With HSE06, we obtain for a vacancy of O next to a vacancy of Si in alpha-quartz SiO2 [P3221] (in its lowest form at each charge) (remark: the supercell may bias an open shell's anisotropy; depends on the cell's size; not checked against measurements) an E_f(strained) − E_f(unstrained) for q = -1 at EF = E_VBM, hydrostatic ΔV/V0 = -1.5% of -66 meV, an E_f(strained) − E_f(unstrained) for q = -1 at EF = E_VBM, hydrostatic ΔV/V0 = +1.5% of 71 meV, a formation enthalpy change of the defect in charge state -1 with uniaxial loading along [100] to -1% strain, preferred orientation, Fermi energy at the valence-band edge of -65 meV and a formation enthalpy change of the defect in charge state -1 with uniaxial loading along [100] to +1% strain, preferred orientation, Fermi energy at the valence-band edge of -106 meV.
Calculations on the reaction Ge-Ge + CH3OH → Ge-OCH3 + H-Ge of one molecule with one Ge-Ge bond in GeSe (amorphous) (typical single bond, r = 2.6 Å, attacked Ge (3 Se, 1 Ge), leaving Ge (2 Se, 1 Ge, at 94° and 103° to the bond)) with transition-state theory on r²SCAN+rVV10 (remark: not checked against measurements; a learned potential made the glass; the attacked bond doesn't fully break; no tunnelling or back reaction) yield a pre-exponential factor including the ZPE term at 25 °C (log10 of the value in s⁻¹) of 14.8, a common logarithm of the rate constant in s⁻¹ at T = 400 °C, given a molecule neighboring the bond of -1.7, a decadic logarithm of the rate in s⁻¹, normalised per bond, with the dissolved molecules in equilibrium with 1 bar of gas at 400 °C of -11.8, a pre-exponential factor including the ZPE term at 400 °C (log10 of the value in s⁻¹) of 13.2, a common logarithm of the rate constant in s⁻¹ at T = 900 °C, given a molecule neighboring the bond of 4.2 and a decadic logarithm of the rate in s⁻¹, normalised per bond, with the dissolved molecules in equilibrium with 1 bar of gas at 900 °C of -5.0.